CaCN2 (Pnma) was studied in r2SCAN, where its electron effective mass along [001] equals 0.70 m₀, its me* along b equals 0.75 m₀ and its a-axis electron effective mass equals 1.8 m₀.